Computed values

r²SCAN predicts that BaTiP2 (Cmme) has a density of 3.97 g/cm³, an energy above competing phases of 171 meV/atom, a cohesive energy of 4.48 eV/atom and a states at Fermi level of 0.09 per eV per atom.